DFT results

| compound | space group | system | theory | Tr(κ_ph)/3 at T = 300 K from the phonon Boltzmann equation at the r2SCAN level, with one atomic species assigned a different mass [W/mK] | largest principal value of the r2SCAN BTE lattice thermal conductivity tensor at 300 K with the mass of one element artificially altered [W/mK] | r2SCAN BTE phonon thermal conductivity κ_ph in the direction of poorest heat conduction at 300 K, with one element assigned a different mass [W/mK] | ratio of κ_ph along the most conductive direction to that along the least conductive at 300 K with one element assigned a different mass (Boltzmann transport, r²SCAN meta-GGA) | orientationally averaged lattice thermal conductivity κ_l at 300 K with monoisotopic elements and mass substitution on one species (Peierls–Boltzmann equation, r2SCAN) [W/mK] | mean relative phonon linewidth at 300 K (BTE, r2SCAN, one element's mass changed) [%] |
|---|---|---|---|---|---|---|---|---|---|
| Zn5Te4S | Imm2 | temperature: 300, mass of: S, mass: 127.6 | Boltzmann equation in r2SCAN+rVV10, with S's mass set to 127.6 | 9.83 | 10.16 | 9.40 | 1.08 | 10.07 | 1.07 |
| Cd2CaO3 | Cmcm | temperature: 300, mass of: Ca, mass: 24.3 | Boltzmann equation in r2SCAN, with Ca's mass set to 24.3 | 11.72 | 18.88 | 8.06 | 2.34 | 11.90 | 2.63 |
| WSc6O12 | R-3 | temperature: 300, grain: 20, mass of: Sc, mass: 114.8 | Boltzmann equation in r2SCAN, with Sc's mass set to 114.8 | 4.93 | 5.96 | 4.41 | 1.35 | 4.93 | 2.78 |
| InAsO4 | P21/c | temperature: 300, mass of: In, mass: 69.7 | Boltzmann equation in r2SCAN, with In's mass set to 69.7 | 10.70 | 12.95 | 9.07 | 1.43 | 10.71 | 1.85 |
| Zn2HgMgS4 | I-42m | temperature: 300, mass of: Hg, mass: 112.4 | Boltzmann equation in r2SCAN, with Hg's mass set to 112.4 | 4.56 | 4.91 | 3.85 | 1.27 | 4.64 | 2.02 |
| ZrAg2Cs2Se4 | C222 | temperature: 300, mass of: Cs, mass: 23.0 | Boltzmann equation in r2SCAN+rVV10, with Cs's mass set to 23 | 0.93 | 1.13 | 0.58 | 1.96 | 0.93 | 4.18 |
| AlCdSbS | R3m | temperature: 300, mass of: S, mass: 79.0 | Boltzmann equation in r2SCAN+rVV10, with S's mass set to 79 | 7.87 | 8.21 | 7.20 | 1.14 | 8.00 | 1.02 |
| GaSc3S6 | R3 | temperature: 300, mass of: Ga, mass: 114.8 | Boltzmann equation in r2SCAN, with Ga's mass set to 114.8 | 1.21 | 1.28 | 1.17 | 1.10 | 1.21 | 5.10 |
| TiHfO4 | P21212 | temperature: 300, mass of: Ti, mass: 148.6 | Boltzmann equation in r2SCAN, with Ti's mass set to 148.6 | 4.81 | 5.56 | 3.64 | 1.53 | 4.83 | 2.89 |
| InZn2AgSe4 | I-42m | temperature: 300, mass of: Ag, mass: 63.5 | Boltzmann equation in r2SCAN, with Ag's mass set to 63.5 | 3.42 | 3.52 | 3.23 | 1.09 | 3.45 | 2.53 |
| Al4CaO7 | C2/c | temperature: 300, mass of: Ca, mass: 112.4 | Boltzmann equation in r2SCAN, with Ca's mass set to 112.4 | 7.70 | 9.68 | 6.69 | 1.45 | 7.76 | 1.21 |
| Cd3MgS4 | P-43m | temperature: 300, mass of: Cd, mass: 200.6 | Boltzmann equation in r2SCAN, with Cd's mass set to 200.6 | 6.96 | 6.96 | 6.96 | 1.00 | 7.31 | 1.11 |